Calculated properties

Within TASK on r2SCAN geometries, tetragonal SnO2 (P42/mnm) with 6.25% of the Sn atoms replaced by Mo (1.7×10²¹ cm⁻³) (neutral dopants in a periodic supercell, undoped r2SCAN lattice parameters, without SOC) (remark: not checked against measurements) is found to have a calculated mean energy of the second-lowest majority-spin Mo d level in the gap (above the valence band edge) of 2.47 eV, a calculated bottom of the second-lowest majority-spin Mo d level in the gap (above the valence band edge) of 2.44 eV, a calculated top of the second-lowest majority-spin Mo d level in the gap (above the valence band edge) of 2.52 eV, a filling of the second-lowest majority-spin Mo d level in the gap of 100 % and a share on Mo of the second-lowest majority-spin Mo d level in the gap of 72 %.
Within HSE06 on r2SCAN geometries, β-Ga2O3 (C2/m) with Mo on 4.17% of the Ga sites (1.6×10²¹ cm⁻³) (periodic array of neutral dopants, site beside 6 O, at the undoped r2SCAN lattice, no spin-orbit coupling) (remark: not checked against measurements) is found to have a calculated mean energy of the second-lowest majority-spin Mo d level in the gap (above the valence band edge) of 2.71 eV, a calculated bottom of the second-lowest majority-spin Mo d level in the gap (above the valence band edge) of 2.67 eV, a calculated top of the second-lowest majority-spin Mo d level in the gap (above the valence band edge) of 2.75 eV, a filling of the second-lowest majority-spin Mo d level in the gap of 100 % and a share on Mo of the second-lowest majority-spin Mo d level in the gap of 78 %.